{"formula": "amorphous HfO₂ bearing 6.7 OH groups per square nanometer", "case": "O atom (bonded to H and C, and to Hf of the surface; donating an H bond to O) of intact adsorbed hexafluoroacetylacetone (enol), adsorbate coverage of 0.84 per nm²", "xc": "r2SCAN+rVV10", "remark": "one small patch, and a learned potential made the glass; at best metastable, as a reacted form is lower; a bond of the surface opens", "internuclear distance of the oxygen-hydrogen bond [angstrom]": 0.99, "internuclear distance of the oxygen-carbon bond [angstrom]": 1.43, "length of the O-Hf bond to the substrate [angstrom]": 2.39, "H···O hydrogen-bond length (as donor) [angstrom]": 1.78, "Δz above the uppermost heavy atom of the adsorbate-free surface [angstrom]": -1.1}
{"formula": "α-cristobalite SiO₂(101) surface with 4.9 single silanol groups per nm²", "case": "surface O atom (bonded to H and Si, and to Sn of the adsorbate; 0.1 Å above the adsorbate-free surface's top heavy atom) beside intact adsorbed Sn(OMe)4, adsorbate coverage of 0.61 per nm²", "xc": "r2SCAN+rVV10", "internuclear distance of the oxygen-hydrogen bond [angstrom]": 0.97, "internuclear distance of the oxygen-silicon bond [angstrom]": 1.66, "substrate–adsorbate bond distance d(O–Sn) [angstrom]": 2.30}
{"formula": "hydroxylated α-Al₂O₃(0001) slab carrying 15.3 bridging OH groups per square nanometer of surface", "case": "O atom (in a molecule with no bond to the surface; bonded to H and C; accepting 2 H bonds from O, donating an H bond to O) of intact adsorbed MeOH, adsorbate coverage of 0.73 per nm²", "xc": "r2SCAN+rVV10", "internuclear distance of the oxygen-hydrogen bond [angstrom]": 0.99, "internuclear distance of the oxygen-carbon bond [angstrom]": 1.42, "shortest H···acceptor distance among hydrogen bonds accepted from O [angstrom]": 1.93, "H···O hydrogen-bond length (as donor) [angstrom]": 1.65, "Δz above the uppermost heavy atom of the adsorbate-free surface [angstrom]": 2.3}